Computed values

According to r2SCAN+rVV10, the (4 1 0) face of K₂Pb₂Te₃ (space group Pnma) has a surface energy of 0.3 J/m2.